{"compound": "Mn3CdLi2O8", "space_group": "R-3m", "system": "V_Mn⁰ defect, 28-atom cell", "method": "DFT-PBE", "mean outward shift of the defect site's first shell of neighbours [Å]": 0.229, "largest shift of a host atom [Å]": 0.394}
{"compound": "TaNbSe3", "space_group": "P21/m", "system": "(010) surface, 3.4 Å film", "method": "DFT-PBE", "surface energy [J/m²]": 0.59}
{"compound": "iron(110) slab", "space_group": "Fm-3m", "system": "9.6 Å film", "method": "DFT-PBEsol", "remark": "doubtful", "surface energy [J/m²]": 3.61, "observed": "Fe (phase not stated): mean surface energy = 1.95 J/m² (crystal-vapor)"}
{"compound": "Al3Ag(001) slab", "space_group": "C2/m", "system": "9.6 Å film", "method": "DFT (LDA)", "work function [eV]": 4.32}
{"compound": "BiSb5Te9", "space_group": "P1", "system": "neutral Bi-on-Sb antisite (site 4 of 5), 30-atom cell", "method": "r2SCAN+rVV10", "calculated widest gap near the Fermi level [eV]": 0.345, "calculated gap between filled and empty levels [eV]": 0.345}
{"compound": "GaIn4P3As2", "space_group": "Cm", "system": "P_As⁰ defect (site 2 of 2), 30-atom cell", "method": "DFT-PBE", "mean outward shift of the defect site's first shell of neighbours [Å]": -0.067, "largest shift of a host atom [Å]": 0.072}
{"compound": "rocksalt tin arsenide", "system": "P_As defect, 1 in 16", "method": "DFT-PBE", "substitution energy [eV]": 0.14}
{"compound": "NbLaBa2O6", "space_group": "C2/m", "method": "HSE06@PBE", "calculated smallest direct gap [eV]": 5.071}
{"compound": "hexagonal cadmium telluride(10-10) slab", "system": "4.0 Å film", "method": "PET-OMAD-S+D3(BJ) (machine-learned potential)", "surface energy [J/m²]": 0.41}
{"compound": "InAlS3", "space_group": "Cm", "system": "sheet, 3 layers", "method": "DFT-HSE06", "remark": "doubtful", "ionization energy [eV]": 7.09}
{"compound": "Cd4S3Se(11-20) slab", "space_group": "P3m1", "system": "6.4 Å film", "method": "AM05", "ionization energy [eV]": 5.99}
{"compound": "B1 vanadium carbide", "method": "DFT-PBEsol", "formation energy [eV per atom]": -0.53, "observed": "formation enthalpy = -101.7 kJ/mol (NaCl type, 298 K)"}
{"compound": "PZT 50/50(010) slab", "space_group": "Amm2", "system": "12.0 Å film", "method": "DFT-PBE", "electron affinity [eV]": 2.81}
{"compound": "GaAl2P2As(010) slab", "space_group": "Imm2", "system": "3.9 Å film", "method": "RPBE+D3", "remark": "doubtful: it includes the strain energy of another functional's geometry", "surface energy [J/m²]": 0.81}
{"compound": "ReTiSi", "system": "slab model of the (10-10) surface, about 8 Å thick (on the ordered crystal's own axes), with W for the outermost Re", "method": "DFT-PBEsol", "mean distance to the nearest neighbour [Å]": 2.487, "height between the outermost atoms [Å]": 6.214, "distance from a replaced site to the nearest atom of the rest of the film [Å]": 2.457}
{"compound": "TiV3Al2C2", "space_group": "P3m1", "method": "DFT-r2SCAN", "density of states within about 0.4 eV of the Fermi level [states/eV per atom]": 0.489}
{"compound": "galena (PbS)", "space_group": "Fm-3m", "system": "(001) surface, 17.7 Å film", "method": "WC", "ionization energy [eV]": 4.35, "observed": "PbS (Fm-3m): ionisation energy = 5 eV (photoemission threshold)"}
{"compound": "zincblende silicon carbide(110) slab", "system": "15.4 Å film, hydrogen-capped", "method": "HSE06+D3(BJ)", "ionization energy [eV]": 5.71}
{"compound": "MgCaTe2(11-20) slab", "space_group": "P3m1", "system": "9.5 Å film", "method": "AM05", "ionization energy [eV]": 5.39}
{"compound": "Ga3AlO6", "space_group": "R3", "method": "DFT-PBEsol", "volume [Å³ per atom]": 9.4}
{"compound": "BaAl2Te4", "space_group": "I422", "system": "(100) surface, 12.7 Å film", "method": "DFT-PBEsol", "surface energy [J/m²]": 0.22}
{"compound": "antifluorite magnesium germanide(311) slab", "space_group": "Fm-3m", "system": "13.4 Å film", "method": "DFT-r2SCAN", "work function [eV]": 3.87}
{"compound": "GaInTe2(11-20) slab", "space_group": "R-3m", "system": "4.3 Å film", "method": "DFT-r2SCAN", "mean distance to the nearest neighbour [Å]": 2.872, "distance between the film's outermost nuclei [Å]": 2.879, "shortest distance between two atoms [Å]": 2.835}
{"compound": "RuPt", "space_group": "P4/mmm", "method": "optB88-vdW", "resistivity times mean free path, ρλ (along c) [10⁻¹⁶ Ω m²]": 3.428}
{"compound": "bismuth oxytelluride(101) slab", "space_group": "I4/mmm", "system": "11.4 Å film", "method": "DFT-PBEsol", "electron affinity [eV]": 3.41}
{"compound": "AlRu2Ta", "space_group": "P4/mmm", "system": "Ge_Al defect, 25% Ge", "method": "DFT-PBEsol", "remark": "doubtful", "density of states within about 0.4 eV of the Fermi level [states/eV per atom]": 0.427}
{"compound": "BiSb3S2Te4", "space_group": "Cm", "system": "Se_S defect (next to 3 Bi), 1 in 6", "method": "PBE+D3(BJ)", "calculated widest gap near the Fermi level [eV]": 0.398, "calculated gap between filled and empty levels [eV]": 0.398}
{"compound": "WNbS4", "space_group": "Pm", "system": "freestanding sheet, 2 layers", "method": "PBE+D3(BJ)", "work function [eV]": 5.92}
{"compound": "GeCO4", "space_group": "P1", "method": "DFT-PBEsol", "density [g/cm³]": 3.306, "mean distance to the nearest neighbour [Å]": 1.481, "lattice constant a [Å]": 4.463, "lattice constant b [Å]": 6.152, "lattice constant c [Å]": 6.362, "mean distance from Ge to its 4 nearest neighbours [Å]": 1.773}
{"compound": "PdCs2I2F4", "space_group": "C2/m", "method": "DFT-PBE", "formation energy [eV per atom]": -1.73}
{"compound": "TiSiC2", "space_group": "P63mc", "system": "(10-10) surface, 14.0 Å film", "method": "DFT-PBEsol", "electron affinity [eV]": 4.38}
{"compound": "Mg2Ag3LiC4O12", "space_group": "P1", "method": "DFT-PBE", "remark": "doubtful: it includes the strain energy of another functional's geometry", "energy of mixing from Ag2MgC2O6 and Li2MgC2O6 in the R-3 structure [meV/atom]": 12.10}